Simulation summary

fcc Cu(110) under a thin melt-quenched Ru layer, layer of 30 atoms per nm², mean of 2 samples, 108 Å² surface cell by DFT (r2SCAN) (remark: a learned potential made the layer) → mean Cu-Ru bond length between added atoms and substrate 2.83 Å